First-principles data

DFT-PBE gives the (0001) face of hexagonal diamond Si (H-capped slab of thickness 9.5 Å) a distance between the film's outermost nuclei other than H of 7.099 Å and a shortest distance between two atoms other than H of 2.353 Å.
DFT-PBE predicts that the (110) face of zinc-blende Si0.5Ge0.5 (F-43m) (H-capped slab of thickness 4.0 Å) has a distance between the film's outermost nuclei other than H of 1.927 Å and a shortest distance between two atoms other than H of 2.404 Å.
DFT-PBEsol gives the (111) surface of α-Sn (Fd-3m) (11.3 Å film, hydrogen-capped) a distance between the film's outermost nuclei other than H of 8.350 Å and a shortest distance between two atoms other than H of 2.812 Å.
DFT-PBEsol gives the (0001) face of lonsdaleite (C) (H-capped slab of thickness 10.4 Å) a distance between the film's outermost nuclei other than H of 8.809 Å and a shortest distance between two atoms other than H of 1.526 Å.
DFT (r2SCAN) gives the (100) face of ordered Sn0.25Si0.75 (Pmn21) (H-capped slab of thickness 6.0 Å) a distance between the film's outermost nuclei other than H of 4.160 Å and a shortest distance between two atoms other than H of 2.340 Å.
DFT-PBE predicts that the (001) face of Ge-III (H-capped slab of thickness 9.0 Å) has a distance between the film's outermost nuclei other than H of 7.461 Å and a shortest distance between two atoms other than H of 2.443 Å.
DFT (LDA) gives the (10-10) face of 2H-SiC (H-capped slab of thickness 5.3 Å) a distance between the film's outermost nuclei other than H of 3.483 Å and a shortest distance between two atoms other than H of 1.859 Å.
DFT (LDA) gives the (11-20) surface of SnSiGe2 (P3m1) (8.2 Å film, hydrogen-capped) a distance between the film's outermost nuclei other than H of 6.254 Å and a shortest distance between two atoms other than H of 2.389 Å.